DFT results

monoclinic SnPb₄Se₃TeS [Pm, No. 6]; r²SCAN (remark: doubtful: it includes the strain energy of another functional's geometry); excess enthalpy over a mechanical mixture of R3m Pb₄SnSe₃Te₂ and R3m Pb₄SnSe₃S₂ 17.93 meV atom⁻¹